Simulation summary

At the HSE06 level, InGa3P3As (Amm2) (+0.5% uniaxial strain along [001]) shows a frequency of the lowest Γ-point optical mode (negative values denote imaginary frequencies) of 62.91 cm-1. At the PBEsol level, I5 In2 Rb3 (No. 12) shows a bulk elastic modulus of 14 GPa. At the r²SCAN+SOC level, Al2 Ga1 Zn2 (No. 139) shows a density of states N(E) averaged over approximately EF ± 0.2 eV of 0.285 states/eV per atom. According to PBEsol, Au3 La2 Sb1 (No. 25) has a calculated bandgap energy of 0.00 eV. At the r2SCAN level, Ag1 B1 C4 N4 (No. 215) shows a volume per atom of 18.9 Å³/atom. At the OFR2 level, Hg2 Se1 Te2 Zn1 (No. 44) (at 3 GPa) shows a volume per atom of 28.7 Å³/atom. At the r2SCAN level, Hf1 N2 Y1 (No. 166) shows an a-axis length of 3.297 Å, a c-axis length of 16.41 Å, a theoretical density of 9.523 g/cm^3 and a mean NN distance of 2.307 Å. At the PBEsol level, Al1 B2 Ga2 P5 (No. 44) shows a volume per atom of 16.3 Å³/atom.